[r2SCAN] Mn₂NiPd (space group P4/nmm) (remark: not the ground state; doubtful: it relaxed to a cell whose proportions differ from the given one's by over 8%): density of electronic states g(E) within roughly 0.2 eV on either side of the Fermi level = 0.549 states/eV per atom, spin polarization near the Fermi level = -47.29 %, maximum local spin moment = 4.009 μ_B, orbital magnetic moment of the most magnetic element = 0.012 μ_B